Computed values

Compound, Symmetry, System, Method, Remark, Result
polar orthorhombic (Pca21) Hf0.5Zr0.5O2 with Ba on 3.12% of the cation sites and compensating vacancies on 1.56% of the O sites, -, "(111) film at -3% biaxial strain, one quasi-random Zr16Hf15BaO63 cell, uniform polarization reversal with oxygen crossing the cation planes, through Pbcm", r2SCAN+rVV10, -, mean anion travel with respect to the cation sublattice 0.613 Å; effective charge per anion over the polarisation reversal path -2.04 e
ferroelectric Pca2_1 HfO2(111) film sandwiched between Ru(0001) electrodes under short-circuit conditions, -, "6 cation planes thick, hcp Ru strained to fit the film, abrupt single-domain model, polarization counted from cubic fluorite, with 1/2 O removed and 1/2 F added for each outermost cation at its top interface, polarized toward the top interface, at the interface that the polarization points toward", r2SCAN+rVV10, not checked against measurements, d_int (last cation plane of the film to first plane of the electrode) 2.69 Å; buckling of the first electrode layer 0.12 Å; areal Bader charge density of the nearer half of the electrode -2.42 e/nm²; mean Bader charge on the outermost fluorine atoms of the film -0.81 e; mean Bader charge on the outermost oxygen atoms of the film -1.25 e; maximum height of the film's F atoms above its outermost cation plane 0.21 Å
"hydroxylated monoclinic HfO2(001), with 7.6 bridging OH per nm²", -, "Hf atom (in C2H6HfN; bonded to N, and to 4 O of the surface) of the adsorbed product of the step O-H* + (O)2Hf(NMe2)2* → (O)3Hf(NMe2)* + HNMe2 (earlier: Hf(NMe2)4 binds at O-H and loses NMe2 as HNMe2, then the grafted group loses NMe2 as HNMe2 to another O-H), coverage 0.95 per nm²", r2SCAN ΔSCF on r2SCAN+rVV10 geometries, "its lab check passed, but had no case like this; the product may have lower forms; less sure for a transition metal in a compound", "ΔE_B(Hf 4f7/2) relative to the substrate line -0.95 eV; Hf 4f7/2 XPS shift due to initial-state effects, measured from the substrate's own peak -1.19 eV; ΔBE_final(Hf 4f7/2) vs. substrate peak 0.24 eV"
amorphous gallium-zinc oxide (1:2 Ga:Zn), -, "O atom (bonded to 4 Zn; 2.63 Å from the defect) at an O vacancy holding two H (charge 0; as two H on metals; the missing O was bonded to 1 Ga and 3 Zn; nearest metals Ga at 1.7 Å, Zn at 2.2 Å, Zn at 2.4 Å, Zn at 2.5 Å and Zn at 3.3 Å)", LAK on r2SCAN geometries, such values missed their lab check; a learned potential made the glass; includes a lasting rearrangement of the glass, nuclear quadrupole coupling constant C_Q of ¹⁷O -1.20 MHz
bare C54-TiSi2(001), -, "surface Si atom (bonded to Si and 4 Ti, and to Mo of the adsorbate; 0.1 Å below the adsorbate-free surface's top heavy atom) beside intact adsorbed MoOCl4, coverage 0.64 per nm²", PBEsol ΔSCF on r2SCAN+rVV10 geometries, "its lab check passed, but had no case like this; the thin slab distorts; the surface is metastable, as it has a lower form; partly dissociated, with a bond stretched by over 18%; at best metastable, as a reacted form is lower", "Si 2p3/2 binding energy (referenced to the Fermi level, calibrated to one measured line) 99.33 eV; ΔE_B(Si 2p3/2) relative to the substrate line 0.17 eV"
B_Si near the SiO2/Si(001) interface, -, distance from interface 1 into the Si: 0.6 Å, HISS, one site in one model; the same calculation in HSE06 missed its lab check, 0/-1 CTL with respect to the VBM of Si 0.98 eV
"amorphous mixed oxide of indium, gallium and zinc in the atomic proportions 1:2:1", -, "O atom (bonded to 1 In, 1 Ga and 1 Zn at 1.84 to 2.14 Å), pristine structure from quench run 7", LAK on r2SCAN geometries, such values missed their lab check; a learned potential made the glass, nuclear quadrupole coupling constant C_Q of ¹⁷O 4.31 MHz
gaseous Ru(NH2)2, -, name: diamidoruthenium, binary-encounter-Bethe (BEB) theory on G0W0 levels//ωB97X-D3(BJ), not checked against measurements; a ground state's spin is unsure, σ_max (total electron-impact ionization) 13.6 Å²; electron energy at the ionization cross section maximum 71 eV
2H-AlN, -, "silicon substituting for aluminum paired with oxygen substituting for nitrogen (Si(Al)–O(N)), charge -1, spin 1/2, about Cs symmetry, nucleus: Al with 4 N at 1.87 to 1.91 Å, 5.13 Å from the atom with the most spin, mean of 2 alike", DD-PBE0 on HSE06 geometries, -, quadrupole coupling constant C_Q(²⁷Al) 3.26 MHz; net unpaired spin inside the atomic Voronoi polyhedron 0.006 electrons
transition state in the aqueous cleavage of the Si-H bond of Si(SiH3)(OH)2-H (a cluster model of silicon) by acid hydrolysis with H3O⁺, -, "3 further explicit waters, etchant at 1 mol/L, direct path with no adduct; at this point: Si-O forms, Si-H breaks and 2 H transfers", ωB97M-V/SMD//B3LYP-D4, -, Si–H(leaving group) Wiberg bond index 0.39; q_IAO(central Si) 1.39 e; leaving-hydrogen IAO charge -0.26 e; Wiberg bond index (WBI) for the incipient Si–O bond 0.40
gas-phase reaction W(O)Me4 → W(O)Me3 + Me, -, -, a collision-limit estimate on CCSD(T)//PBE0-D3(BJ), not checked against measurements, "log10(k∞,max/s⁻¹) at 200 °C -1.7; log10(k∞,max/s⁻¹) at 300 °C 1.9; log10(k∞,max/s⁻¹) at 400 °C 4.4"
ordered In0.25Al0.75P, P-43m, "copper substituting for aluminum (Cu(Al)), atomically ordered alloy, growth limit most favourable to defect formation, copper and aluminum chemical potentials of -0.08 and -1.28 eV, respectively, measured from the elements", r2SCAN with HSE06 band edges, the defect may not keep this charge in a larger cell; not checked against measurements, "formation energy (charge +3, Fermi level at VBM) 2.75 eV; formation energy (charge +2, Fermi level at VBM) 2.38 eV"
SiCl2* scission to SiCl* + Cl* on Si-terminated Mo3Si (110) precovered by 4.4 Cl nm⁻², -, surface cell area 1.35 nm², harmonic transition-state theory on r2SCAN+rVV10//rev-vdW-DF2, the same calculation in rev-vdW-DF2 missed its lab check on clean surfaces' barriers, "lg(k_fwd/s⁻¹) at 200 °C 7.3; lg(k_fwd/s⁻¹) at 300 °C 8.3; lg(k_fwd/s⁻¹) at 400 °C 9.0; lg(k_rev/s⁻¹) at 300 °C, site-normalised, unit coverages 6.8"
"amorphous mixed oxide of indium, gallium and zinc in the atomic proportions 2:3:1", -, "O atom (neighbours Ga at 1.83 Å (which has 4 O), In at 2.07 Å (6 O), In at 2.19 Å (5 O)), pristine, quenched model 6, 1 eV broadening, energies calibrated against the measured ZnO peak", r2SCAN with a full core hole, such values missed their lab check; a learned potential made the glass, 5th peak energy in O K-XANES (of 5 peaks) 544.5 eV
hydroxylated (0001) surface of α-Al2O3 at a bridging OH coverage of 15.3 nm⁻², -, "band of the C-C stretch of CH2 bonded to C and Si (mixed with the rock of CH3 bonded to C; the higher in wavenumber of 2 such; one mode per cell) at the reacting site after the step O-H* + Si(nPr)Cl3 → O-Si(nPr)Cl2* + HCl, cell area 1.4 nm²", PBEsol, not checked against measurements; the product may have lower forms, absolute IR intensity A per cell (E-field perpendicular to the surface) 0.7 km/mol
H loss from W(CH3)6* to give W(CH2)(CH3)5* and H* on the Si-terminated (112) facet of tetragonal-phase WSi2 already carrying 4.8 I adatoms per nm², -, surface cell area 1.24 nm², harmonic transition-state theory on optB88-vdW//rev-vdW-DF2, "the same calculation in rev-vdW-DF2 missed its lab check on clean surfaces' barriers; the surface itself rearranges; the layer rearranges into a higher form than its reference, and a lower one may exist; a lower path, on which other bonds change too, may exist; only an estimate, as no saddle converged; may be too fast, as any rise to the separated fragments isn't counted", lg(k_fwd/s⁻¹) at 200 °C -13.0; lg(k_fwd/s⁻¹) at 300 °C -8.7; lg(k_fwd/s⁻¹) at 400 °C -5.6; log10 of the unblocked reaction probability per gas-surface encounter at 300 °C (no blocking by the layer) -20.9